First-principles data

CrP₂Se₆ (space group R3, no. 146), ε_biax = -3% in the (0001) plane
functional: r2SCAN+rVV10
density of states within about 0.2 eV of the Fermi level: 0.482 states/eV per atom
spin polarisation near the Fermi level: 66.95 %
largest spin moment on one atom: 2.957 μB
energy relative to the unstrained cell: 13.66 meV/atom
mean in-plane stress, positive in tension: -3.087 GPa

N₂PbTi₄Zn (space group P6̄m2, no. 187), ε_biax = +0.8% in the (0001) plane
functional: LDA
density of states within about 0.2 eV of the Fermi level: 0.585 states/eV per atom
energy relative to the unstrained cell: 1.440 meV/atom
mean in-plane stress, positive in tension: 2.267 GPa

TiMoPt4Ag2 (space group P-4m2), on the lattice of TiMoCo4Ag2
functional: PBEsol
density of states within about 0.2 eV of the Fermi level: 1.099 states/eV per atom

CrB-type SiY
functional: rev-vdW-DF2
density of states within about 0.2 eV of the Fermi level: 0.534 states/eV per atom
mean Fermi velocity: 4.364 10⁵ m/s